First-principles data

Calculations on the recoil ejection of OH from the surface of α-cristobalite SiO2(101) with 4.9 single silanols per nm² (kick along the outward normal to the group OH as a whole, which has 1 O-Si bond to the surface and whose O lies 0.18 Å below the highest atom, 1.63 nm² cell at 0 K, one trajectory after a recoil of 7.357 eV) with r2SCAN molecular dynamics yield a restoring force on the OH group at t = 6.15 fs of 4.60 eV/Å, a restoring force on the OH group at t = 13.55 fs of 3.81 eV/Å, a restoring force on the OH group at t = 22.46 fs of 2.30 eV/Å, a restoring force on the OH group at t = 35.96 fs of 0.98 eV/Å, a restoring force on the OH group at t = 50.96 fs of 0.52 eV/Å and a restoring force on the OH group at t = 70.46 fs of 0.24 eV/Å.